According to r²SCAN ΔSCF on r²SCAN+rVV10 geometries, a C atom (in C5H13OSi; bonded to 3 H and Si; one of 2 alike) of the adsorbed product of the step O-SiMe2(NMe2)* + iPrOH → O-SiMe2(OiPr)* + HNMe2 (earlier: SiMe2(NMe2)2 binds at O-H and loses NMe2 as HNMe2) on α-cristobalite SiO₂(101) surface with 4.9 single silanol groups per nm² (surface concentration Γ = 0.61 nm⁻²) (remark: not checked against measurements; the product may have lower forms) has a ΔBE(C 1s) relative to C bonded to 3 H and 1 Si in Me2Si(NMe2)2(g) of 0.54 eV, a C 1s core-level shift in the initial-state approximation, referenced to C bonded to 3 H and Si in gaseous Me2Si(NMe2)2 of 0.97 eV and a final-state contribution to the C 1s binding-energy shift relative to C bonded to 3 H and Si in gas-phase SiMe2(NMe2)2 of -0.43 eV.